Calculated properties

Within PBEsol (partly with r2SCAN force constants) + T-matrix and Boltzmann transport, P on N's site in BN (F-43m) (neutral, 1e20 defects/cm³) (remark: the same calculation in r2SCAN missed its lab check) is found to have a LTC at 300 K with the defect modelled solely by its mass difference ΔM of 572 W/(m K) and a lattice thermal conductivity κL at 300 K including only the force-constant perturbation of the defect of 695 W/(m K).
the aqueous cleavage of the Hf-O bond of Hf(OH)3-OHf(OH)3 (a cluster model of HfO2) by H3PO4 (3 further explicit waters, etchant at 1 mol/L, a path on which the metal first binds the new group) was studied in r2SCAN-D4/SMD//B3LYP-D4 (remark: this method missed its lab check; a lower path may exist; the metal has fewer neighbors than in many solids, so may react far more easily than its film; the metal may hold too few waters; ωB97M-V's barriers on metals are below measured ones; forms with a further bridge, which can be much lower, were left out), where its Gibbs free energy barrier at 25 °C (largest rise from the reactants or any preceding minimum, including off-path minima) equals 51.5 kJ/mol and its log10 of the reaction rate per bond in 1/s from the Eyring equation at 25 °C with 1 M etchant equals 3.8.
an isolated pair of neutral Ti and Se atoms (lowest electronic state found, spin-unrestricted) was studied in scalar-relativistic CCSD(T) (remark: less sure, as one determinant describes the pair poorly; unlike r2SCAN's), where its number of unpaired electrons (nα − nβ) at r = 1.1 Å equals 2.
Within DFT (r2SCAN), a Zn atom (bonded to 4 O; 2.84 Å from the defect) at interstitial H (charge +1; as a hydroxyl; nearest metals In at 2.5 Å, Zn at 2.6 Å, In at 2.8 Å, In at 2.8 Å and Zn at 2.8 Å) in amorphous In-Ga-Zn oxide (In:Ga:Zn = 3:1:1) (remark: such values missed their lab check; a learned potential made the glass; includes a lasting rearrangement of the glass) is found to have a C_Q(⁶⁷Zn) of 23.3 MHz and an electric-field-gradient (EFG) asymmetry η of 0.09.
The initial uptake of methoxo(methyl)bis(methylcyclopentadienyl)hafnium after the inhibitor bis(dimethylamino)dimethylsilane (100 Pa; a full layer wherever it stays) on bare W(110) as against amorphous SiO₂ with 4.1 × 10¹⁴ OH/cm² (precursor at 10 Pa) was studied in transition-state theory on optB88-vdW//r2SCAN+rVV10 (no better than guessing on published processes) (remark: r2SCAN+rVV10 missed its lab check on sticking probabilities; first steps on ideal surfaces, not a film's selectivity; one patch of a glass that a learned potential made; the reference surface relaxed to a lower form; the slab has a lower form; this approach missed its lab check on selectivity; uptake on SiO2 may be too high; uptake on W(110) may be too high), where its log10 of the ratio of the uptake rate on W(110) to that on SiO₂ at 150 °C equals -1.4, its log10 of the ratio of the uptake rate on W(110) to that on SiO₂ at 250 °C equals -1.6 and its log10 of the ratio of the uptake rate on W(110) to that on SiO₂ at 350 °C equals -1.7.
Within LAK + Boltzmann transport, thin melt-quenched SiC film on fcc Rh(111) (layer of 44 atoms per nm², mean of 2 samples, 100 Å² surface cell) (remark: the same calculation in r2SCAN missed its lab check; a learned potential made the layer) is found to have a surface diffuseness 1 − p (0 = fully specular) of 0.873 and a one surface's contribution to (ρ − ρ0)d in a thick film of 4.52 μΩ cm nm.
Within r2SCAN-D4//ωB97X-D3(BJ), the product complex of the gas-phase protolysis Ni(CH2CHCH2)Cp + CH3OH → Ni(CH2CHCH2)(CH3O) + CpH (singlet) (remark: not checked against measurements) is found to have an enthalpy at 298 K with respect to the infinitely separated reactants of 48.3 kJ/mol.
F_N in GaN (neutral, F relaxed off the site, like an interstitial beside a vacancy, 1e20 defects/cm³, averaged over directions) was studied in HSE06 (partly with r2SCAN force constants) + T-matrix and Boltzmann transport (remark: the same calculation in r2SCAN missed its lab check; rough, as an atom is too loosely held to be harmonic), where its LTC at 300 K with the defect modelled solely by its mass difference ΔM equals 238 W/(m K) and its lattice thermal conductivity κL at 300 K including only the force-constant perturbation of the defect equals 78.1 W/(m K).
Within RPBE//r2SCAN+rVV10, the etch step (*O)SiF3 + HCl(g) + H2O(g) → *OH + H2O(g) + SiClF3(g) (HCl breaking the last Si-O back bond, with H2O as the proton's relay; once the site has reacted with 1 HF) on α-quartz SiO2(0001) with 9.7 geminal silanols per nm² (1.44 nm² cell) (remark: r2SCAN+rVV10 missed its lab check on barriers; a better way to the gas may need less; a proton is already shared or passed in the adsorbed state) is found to have an effective activation energy Ea,eff (largest rise from any state to any subsequent state, desorption included) of 1.94 eV.
Within BEEF-vdW on rescaled rev-vdW-DF2 geometries, substitutional As at the Ru site 2.2 Å below the Ru/Si-terminated (110) surface of CsCl-type RuSi (remark: the same calculation in rev-vdW-DF2 missed its lab check on pure metals; metastable, as a structure with a displaced host atom lies lower) is found to have a substitutional impurity formation energy (μ_As set by gaseous AsH₃ minus 3/2 H₂, μ_Ru by bulk solid Ru) of 3.01 eV and a segregation energy E_seg with respect to the same type of site at a depth of 4.2 Å (negative if this site is favoured) of -0.69 eV.
Within r2SCAN ΔSCF, Y_Si in β-Si₃N₄ (P6₃/m) (charge -1, atom: Si with 4 N at 1.65 to 1.74 Å, 3.2 Å from the defect) (remark: such values missed their lab check; the frozen core may make Si's shifts 10 to 20% too large) is found to have a Si 2p BE shift vs. pristine crystal of -0.90 eV, a Si 2p BE shift due to initial-state effects, relative to the perfect lattice of -0.90 eV and a final-state relaxation contribution to the Si 2p BE shift from the perfect-lattice value of 0.00 eV.
an adlayer of NO on Co/Si-terminated CoSi2(110) (1.21 nm² cell) was studied in r2SCAN+rVV10//rev-vdW-DF2 (remark: not checked against measurements; may be too high, as it was run without spin), where its integral adsorption energy per adsorbate at 0.8 nm⁻² (negative if bound) equals -2.12 eV, its integral adsorption energy per adsorbate at 3.3 nm⁻² (negative if bound) equals -2.16 eV, its integral adsorption energy per adsorbate at 4.9 nm⁻² (negative if bound) equals -2.17 eV and its integral adsorption energy per adsorbate at 6.6 nm⁻² (negative if bound) equals -2.17 eV.